{"compound": "O₁₃Pb₄ScTa₃", "space_group": "No. 160", "method": "r²SCAN", "distance between the nearest tantalum and oxygen atoms [Å]": 1.89, "distance between the nearest scandium and oxygen atoms [Å]": 2.10, "distance between the nearest lead and oxygen atoms [Å]": 2.25}
{"compound": "Ca₂InNSr", "space_group": "No. 123", "method": "r²SCAN+rVV10", "distance between the nearest calcium and nitrogen atoms [Å]": 2.45, "distance between the nearest strontium and nitrogen atoms [Å]": 2.66, "distance between the nearest strontium and indium atoms [Å]": 3.46}
{"compound": "BiLaRh₄", "space_group": "No. 216", "method": "r²SCAN", "nearest-neighbour Rh–Rh distance [Å]": 2.66, "distance between the nearest rhodium and bismuth atoms [Å]": 3.15, "distance between the nearest lanthanum and rhodium atoms [Å]": 3.16}
{"compound": "AgCuF₆Ir", "space_group": "No. 102", "method": "r²SCAN", "distance between the nearest iridium and fluorine atoms [Å]": 1.98, "distance between the nearest copper and fluorine atoms [Å]": 2.02, "distance between the nearest silver and fluorine atoms [Å]": 2.26}
{"compound": "La₃NSe₂", "space_group": "No. 15", "method": "r²SCAN+rVV10", "distance between the nearest lanthanum and nitrogen atoms [Å]": 2.61, "distance between the nearest lanthanum and selenium atoms [Å]": 3.00}
{"compound": "Ag6AuZn", "space_group": "Amm2", "method": "r²SCAN", "distance between the nearest gold and zinc atoms [Å]": 2.82, "distance between the nearest silver and gold atoms [Å]": 2.84, "nearest-neighbour Ag–Ag distance [Å]": 2.86}
{"compound": "Ba₂H₆LiNa", "space_group": "No. 225", "method": "r²SCAN", "distance between the nearest lithium and hydrogen atoms [Å]": 1.96, "distance between the nearest sodium and hydrogen atoms [Å]": 2.15, "distance between the nearest barium and hydrogen atoms [Å]": 2.91}
{"compound": "Ga₃Pt₄SnY₂", "space_group": "No. 115", "method": "r²SCAN", "distance between the nearest platinum and gallium atoms [Å]": 2.43, "distance between the nearest platinum and tin atoms [Å]": 2.66, "distance between the nearest yttrium and platinum atoms [Å]": 3.14}
{"compound": "CrO₄Sb", "space_group": "No. 119", "method": "r²SCAN+U", "distance between the nearest antimony and oxygen atoms [Å]": 1.96, "distance between the nearest chromium and oxygen atoms [Å]": 1.99}
{"compound": "NpS₈Tl₃Y₃", "space_group": "No. 166", "method": "r²SCAN+rVV10", "distance between the nearest neptunium and sulfur atoms [Å]": 2.70, "distance between the nearest yttrium and sulfur atoms [Å]": 2.74, "distance between the nearest thallium and sulfur atoms [Å]": 3.22}
{"compound": "CuMgSi", "space_group": "No. 44", "method": "r²SCAN", "distance between the nearest copper and silicon atoms [Å]": 2.38, "distance between the nearest magnesium and copper atoms [Å]": 2.75, "distance between the nearest magnesium and silicon atoms [Å]": 2.79}
{"compound": "La4Zn2O", "space_group": "I4/mmm", "method": "r²SCAN", "distance between the nearest lanthanum and oxygen atoms [Å]": 2.53, "distance between the nearest lanthanum and zinc atoms [Å]": 2.90}
{"compound": "Au₆Ba₂CuIn", "space_group": "No. 12", "method": "r²SCAN", "distance between the nearest copper and gold atoms [Å]": 2.53, "distance between the nearest gold and indium atoms [Å]": 2.71, "distance between the nearest barium and gold atoms [Å]": 3.47}
{"compound": "HfInNb₂", "space_group": "No. 44", "method": "r²SCAN", "nearest-neighbour Nb–Nb distance [Å]": 2.74, "distance between the nearest hafnium and niobium atoms [Å]": 2.88, "distance between the nearest niobium and indium atoms [Å]": 2.99}
{"compound": "FZr", "space_group": "No. 166", "method": "r²SCAN+rVV10", "distance between the nearest zirconium and fluorine atoms [Å]": 2.27}
{"compound": "O₆Ru₂Zn", "space_group": "No. 150", "method": "r²SCAN", "distance between the nearest ruthenium and oxygen atoms [Å]": 1.91, "distance between the nearest zinc and oxygen atoms [Å]": 2.02}
{"compound": "BBaGeRh₃", "space_group": "No. 63", "method": "r²SCAN", "distance between the nearest rhodium and boron atoms [Å]": 2.02, "distance between the nearest rhodium and germanium atoms [Å]": 2.47, "distance between the nearest barium and rhodium atoms [Å]": 3.00}
{"compound": "PdCu5", "space_group": "Amm2", "method": "r²SCAN", "nearest-neighbour Cu–Cu distance [Å]": 2.46, "distance between the nearest palladium and copper atoms [Å]": 2.58}
{"compound": "Pd₄SnTi₃", "space_group": "No. 51", "method": "r²SCAN", "distance between the nearest titanium and palladium atoms [Å]": 2.71, "distance between the nearest palladium and tin atoms [Å]": 2.82}
{"compound": "CsO₈TeV₂", "space_group": "No. 147", "method": "r²SCAN", "distance between the nearest vanadium and oxygen atoms [Å]": 1.61, "distance between the nearest tellurium and oxygen atoms [Å]": 1.99, "distance between the nearest cesium and oxygen atoms [Å]": 3.22}
{"compound": "Ca2Ag3Al5", "space_group": "P-4m2", "method": "r²SCAN", "distance between the nearest silver and aluminum atoms [Å]": 2.56, "nearest-neighbour Al–Al distance [Å]": 2.67, "nearest-neighbour Ag–Ag distance [Å]": 2.76, "distance between the nearest calcium and silver atoms [Å]": 3.15}
{"compound": "Ba₃Np₂O₉Pu", "space_group": "No. 164", "method": "r²SCAN+U", "distance between the nearest plutonium and oxygen atoms [Å]": 2.21, "distance between the nearest neptunium and oxygen atoms [Å]": 2.22, "distance between the nearest barium and oxygen atoms [Å]": 3.13}
{"compound": "CuMgP2O7", "space_group": "P21/c", "method": "r²SCAN+U", "distance between the nearest phosphorus and oxygen atoms [Å]": 1.50, "distance between the nearest copper and oxygen atoms [Å]": 1.93, "distance between the nearest magnesium and oxygen atoms [Å]": 2.03}
{"compound": "Mn₃Na₃Se₈Ta", "space_group": "No. 166", "method": "r²SCAN", "distance between the nearest tantalum and selenium atoms [Å]": 2.59, "distance between the nearest manganese and selenium atoms [Å]": 2.61, "distance between the nearest sodium and selenium atoms [Å]": 2.97}